DFT results

orthorhombic ZrCoSi in Pnma, No. 62 was studied in HSE06, where its calculated E_gap equals 0.00 eV.

Within optB86b-vdW, Co substituting for Ru in RuRhNi2Al4 in P4/mmm (1 in 4) (remark: doubtful: it includes the strain energy of another functional's geometry) is found to have a substitution energy E_sub of 0.35 eV.

Within r2SCAN, a neutral Al vacancy (site 2 of 3) in IrRh4Al5 in P4/mmm (40-atom cell) is found to have a DOS near EF (about ±0.4 eV) of 0.193 states/eV per atom.

tetragonal MnRh5In4 in P4/mmm, No. 123 was studied in PBEsol, where its bulk modulus equals 178 GPa.